Calculations on the indium arsenide (100)/CdZnTe₂ (001) [zincblende (100)] heterojunction, coincidence cell 4 with r2SCAN+rVV10 (remark: not checked against measurements) yield a valence offset (film less substrate) of -0.19 eV and a conduction offset (film less substrate) of -1.28 eV.
Calculations on the zinc diselenide (100)/actinium oxybromide (001) heterojunction with r2SCAN+rVV10 with HSE06 band edges yield a valence offset (film less substrate) of 2.07 eV and a conduction offset (film less substrate) of -1.46 eV.
Calculations on the tin selenide (100) (Pnma)/Cu₂ZnSiTe₄ (103) heterojunction with r2SCAN+rVV10 with HSE06 band edges yield a valence offset (film less substrate) of -0.18 eV and a conduction offset (film less substrate) of -0.08 eV.
Calculations on the silicon (110)/copper aluminum diselenide (110) heterojunction with r2SCAN+rVV10 (remark: not checked against measurements) yield a valence offset (film less substrate) of 0.27 eV and a conduction offset (film less substrate) of -0.51 eV.
Calculations on P-3m1 Ba5Ta4O15(0001) on Fm-3m Ar(111) with r2SCAN+rVV10 with HSE06 band edges yield a valence offset (film less substrate) of 5.77 eV and a conduction offset (film less substrate) of -0.29 eV.
Calculations on I-42d ZnSnP2(100) on I4mm Pb2ZrTiO6(110) [perovskite (100)] with r2SCAN+rVV10 with HSE06 band edges yield a valence offset (film less substrate) of -0.13 eV.
Calculations on F-43m ZnTe(100) on Pnma MoO3(100) with r2SCAN+rVV10 with HSE06 band edges yield a valence offset (film less substrate) of 3.05 eV and a conduction offset (film less substrate) of 1.89 eV.
Calculations on the Mg₂NF (101)/ruthenium diarsenide (001) heterojunction with r2SCAN+rVV10 with HSE06 band edges yield a valence offset (film less substrate) of -1.45 eV and a conduction offset (film less substrate) of 1.22 eV.
Calculations on the tantalum oxynitride (111̄)/MgSe₂ (100) heterojunction with r2SCAN+rVV10 with HSE06 band edges yield a valence offset (film less substrate) of -1.75 eV and a conduction offset (film less substrate) of -1.33 eV.
Calculations on F-43m ErAuSn(110) on I4/mmm Sr2TiO4(001) with r2SCAN+rVV10 with HSE06 band edges (remark: 4f levels left out) yield a valence offset (film less substrate) of 3.78 eV and a conduction offset (film less substrate) of 0.27 eV.
With r2SCAN+rVV10 with dielectric-dependent hybrid r2SCAN band edges, we obtain for the indium antimonide (100)/InGaSb₂ (001) [zincblende (100)] heterojunction, coincidence cell 4 (remark: not checked against measurements) a valence offset (film less substrate) of -0.10 eV and a conduction offset (film less substrate) of -0.09 eV.
Calculations on the BaMg₂P₂ (0001)/ceria (111) heterojunction with r2SCAN+rVV10 with HSE06 band edges yield a valence offset (film less substrate) of 2.44 eV and a conduction offset (film less substrate) of 0.72 eV.
Calculations on the ZnPdF₆ (011̄2)/potassium selenide (111) heterojunction with r2SCAN+rVV10 with HSE06 band edges yield a valence offset (film less substrate) of -1.07 eV and a conduction offset (film less substrate) of -0.13 eV.
Calculations on the cadmium germanium arsenide (110)/zinc tin arsenide (110) heterojunction with r2SCAN+rVV10 with HSE06 band edges (remark: not checked against measurements) yield a valence offset (film less substrate) of -0.01 eV and a conduction offset (film less substrate) of -0.20 eV.
Calculations on the OsAl₂ (101)/magnesium phosphide (110) heterojunction with r2SCAN+rVV10 with HSE06 band edges yield a valence offset (film less substrate) of 1.51 eV and a conduction offset (film less substrate) of 0.31 eV.
With r2SCAN+rVV10 with HSE06 band edges, we obtain for the chromium nitride (100)/magnesium oxide (100) heterojunction a valence offset (film less substrate) of 3.24 eV and a conduction offset (film less substrate) of -1.83 eV.